InBr, freestanding sheet | DFT (LDA) | calculated lowest direct band-gap energy E_dir: 2.350 eV
In6Se5S, freestanding sheet | PBE+D4 | calculated lowest direct band-gap energy E_dir: 1.633 eV
WSeTe, sheet, +2.25% uniaxial strain along a shortest lattice vector | HSE06@PBE | calculated lowest direct band-gap energy E_dir: 1.845 eV
PbFCl-type BaFCl | DFT (r2SCAN) | calculated lowest direct band-gap energy E_dir: 5.978 eV
Cd3Hg2S3Se2 (R3m, no. 160) | DFT (r2SCAN) | calculated lowest direct band-gap energy E_dir: 0.198 eV
YSc3GaN5 (I4mm, no. 107), on the lattice of YSc3InN5 | B3LYP | calculated lowest direct band-gap energy E_dir: 1.799 eV
ordered Hf0.5Zr0.5Se2 (I-4m2, no. 119) | HSEsol (remark: doubtful: the step to a band edge, which was taken from another method's bands, may not hold here) | calculated lowest direct band-gap energy E_dir: 0.580 eV
InGa4AlN6 (Cm, no. 8), +1% uniaxial strain along [100] | HSE06@PBE | calculated lowest direct band-gap energy E_dir: 2.870 eV
Ba3SnTi2O9 (Cmmm) | DFT (r2SCAN) | calculated lowest direct band-gap energy E_dir: 2.826 eV
CaSnO2Se (Amm2, no. 38), at 10 GPa | PBE0@PBE | calculated lowest direct band-gap energy E_dir: 2.525 eV
Al8Se5S3 (Pm), +2.4% biaxial strain in the (001) plane | optB88-vdW | calculated lowest direct band-gap energy E_dir: 1.118 eV
SrSe (Fm-3m), on the lattice of SrS | GW (G0W0@PBE) | calculated lowest direct band-gap energy E_dir: 3.942 eV [measured: unstrained SrSe (NaCl structure, Fm-3m): smallest direct gap = 4.47 eV (2 K, at X)]